When an intermediate of the gas-phase insertion RhCl3 + SiHCl → Rh(SiHCl2)Cl2 (singlet, with both the old and the new bonds) is calculated with ωB97X-D3(BJ), the r_Rh–Cl (bond cleaved in the reaction) is 2.55 Å, the MBO(Rh–Cl) for the bond broken during the reaction is 0.39, the r(Rh–Si) for the bond made in the reaction is 2.17 Å, the Mayer bond order of the Rh–Si bond formed in the reaction is 1.11, the r(Si–Cl) for the bond made in the reaction is 2.11 Å and the Mayer bond order of the Si–Cl bond formed in the reaction is 0.94.

We ran ωB97X-D3(BJ) on the gas-phase ligand exchange Rh(CH3)Cl2 + Al(CH3)3 → Rh(CH3)2Cl + Al(CH3)2Cl and found that its length of the reacting Rh–Cl bond in the first reactant is 2.21 Å, its Rh-Cl Mayer BO (reacting bond, reactant 1) is 1.04, its q(Rh) (Hirshfeld, reactant 1) is 0.47 e, its separation between the Al and C atoms of the second reactant's reacting bond is 1.96 Å, its Mayer bond order in reactant 2 of the Al–C bond involved in the reaction is 1.05 and its Hirshfeld charge at the Al center of the second reactant is 0.59 e.

We ran ωB97X-D3(BJ) on RhCl₃ + Si₂Cl₆ → Rh(SiCl₃)Cl₂ + SiCl₄ (silylation, gas phase) (remark: a ground state's spin is unsure) and found that its length of the reacting Rh–Cl bond in the first reactant is 2.16 Å, its Rh-Cl Mayer BO (reacting bond, reactant 1) is 1.09 and its q(Rh) (Hirshfeld, reactant 1) is 0.47 e.

When the gas-phase insertion RhCl(CO)2 + SiHCl → Rh(SiHCl2)(CO)2 is calculated with ωB97X-D3(BJ) (remark: an atom bridges the metal and another atom in the product), the r(Rh···Cl) in the product (cleaved bond) is 3.79 Å, the Mayer bond order between the formerly bonded Rh and Cl atoms in the product is 0.03, the d(Rh–Si) of the new bond in the product is 2.26 Å, the Mayer's bond order for the new rhodium-silicon bond in the reaction product is 0.86, the d(Si–Cl) of the new bond in the product is 2.04 Å and the Mayer's bond order for the new silicon-chlorine bond in the reaction product is 1.17.

When the activated complex in the gas-phase protolytic reaction between Rh(OH)₂Cl and H₂O that yields Rh(OH)₃ and HCl (on the singlet potential energy surface) is calculated with ωB97X-D3(BJ), the Rh-Cl distance (breaking bond) is 2.51 Å, the order of the breaking rhodium-chlorine bond from Mayer analysis is 0.48, the H-O distance (breaking bond) is 1.44 Å, the order of the breaking hydrogen-oxygen bond from Mayer analysis is 0.21, the r_Rh–O (forming bond) is 1.92 Å and the Mayer bond index for the forming Rh-O bond is 0.77.